Computed values

Crystal  Symmetry  Theory  Result
Ba<sub>2</sub>SrMg<sub>2</sub>P<sub>4</sub>  C2/m  DFT (r2SCAN)  electron effective mass 0.39 m_0
NaLuPo<sub>2</sub>  R-3m  WC  hole eff. mass (directional harmonic avg.) 0.171 m_0